Computed values

Q: What does r2SCAN meta-GGA give for a Ga atom (bonded to 4 O; 3.78 Å from the defect) at interstitial H (charge -1; as a hydroxyl; nearest metals Ga at 2.3 Å, Ga at 2.5 Å, In at 2.7 Å, In at 2.9 Å and Ga at 2.9 Å) in a-InGaZnO₄ model prepared by cooling at 3 K/ps (remark: such values missed their lab check; a learned potential made the glass; it may ionize in a larger cell; metals trap two of the electrons, and in HSE06 such forms are almost never as stable as charge +1; includes a lasting rearrangement of the glass)?
A: The quadrupole coupling C_Q of ⁷¹Ga is 22.6 MHz and the field-gradient asymmetry η is 0.58.